DFT results

compound; symmetry; case; method; remark; work function [eV]
AlPd2Pt(101) surface; I4/mcm; film thickness 8.9 Å; r2SCAN; -; 4.91
AuCaAs(11-20) surface; P-6m2; film thickness 6.5 Å; HSE12s; doubtful; 3.85
Y2RhNiAl; -; (100) film, about 8 Å thick (on the ordered crystal's own axes), with Zn for the outermost Al; PBEsol; -; 3.50
VTaSi(100) surface; P4/nmm; film thickness 8.8 Å; HSE06; -; 4.30
MnCrVTi(110) surface; P4mm; film thickness 10.2 Å; HSE12s; -; 4.81
V3PN(110) surface; Cmcm; film thickness 5.9 Å; PBEsol; -; 3.92
RhLaBa2(100) surface; P4/nmm; film thickness 12.3 Å; HSE06; -; 2.36
IrV2Ti2(110) surface; I4/mmm; film thickness 4.3 Å; r2SCAN; -; 4.32
Nb2HfGe; -; (001) slab, slab thickness of about 8 Å, surface indexed in the ordered cell; HSE06; -; 4.25
BaSr2Au6; -; (10-10) film, about 7 Å thick ({11-20} on the underlying hexagonal axes), with Pt for the outermost Au; HSE06; -; 3.93
AlIrTaLi(110) surface; F-43m; film thickness 19.4 Å; EV93; -; 3.35
BaY3Ru; Pmma; (001) surface, 19.9 Å film; HISS; -; 2.74
Al3PdSc3Si2(10-10) surface; P-62m; film thickness 5.7 Å; PBEsol; -; 3.55
BaIr4Si4; I4/m; (001) surface, 6.1 Å film; r²SCAN+SOC; -; 4.39
VHfGe(001) surface; P4/nmm; film thickness 14.4 Å; LDA; -; 3.32
La4Mg3Ge(110) surface; P4/mmm; film thickness 13.9 Å; r2SCAN; -; 3.28
Zr2TiCu; -; (110) film, about 11 Å thick, with Mn for the outermost Cu; PBEsol; -; 3.81
TaCs2Br6(0001) surface; P-3m1; film thickness 6.3 Å; MS0; -; 3.37
MgLaSn; P4/nmm; (100) surface, 9.2 Å film; HSE06; -; 3.43
In3Zn2; -; (100) slab, thickness t ≈ 11 Å; HSE06; -; 4.12
Rh3Nb2Mg(110) surface; P4/mmm; film thickness 4.1 Å; HSE06; -; 4.12
FeCo(110) surface; Pm-3m; film thickness 9.9 Å; LDA; -; 5.24
In6Ni3Pd(11-20) surface; P3m1; film thickness 4.4 Å; HSE06; -; 4.32
Heusler InCu2Gd(110) surface; -; film thickness 4.6 Å; PBEsol+SOC; -; 3.23
Ni3Mg(0001) surface; P6_3/mmc; film thickness 8.2 Å; v2-sregTM; -; 4.47
Ca2Au2Zn; P4/mbm; (100) surface, 11.0 Å film; MS0; -; 2.77
Ag5ScY4(110) surface; P4/mmm; film thickness 9.9 Å; PBEsol; -; 3.36
SnInZn2Ba; -; (100) slab, roughly 9 angstroms thick, using the ordered phase's crystallographic axes, outermost indium atoms replaced by thallium; r2SCAN; -; 3.52
PdIrNb2; -; (110) slab, approx. thickness 8 Å, Ti instead of the outermost Nb; PBEsol; -; 4.18
Au3Ba4; -; (10-11) slab, approx. thickness 9 Å, Sr instead of the outermost Ba; HSE06; -; 2.68
Ti3Ta2C5(001) surface; Immm; film thickness 7.7 Å; r2SCAN; -; 3.72
FeLaSi3(100) surface; I4mm; film thickness 6.2 Å; HSE06; doubtful: the cells may be in different spin or electronic states, so their differences needn't come from the stated change; 3.79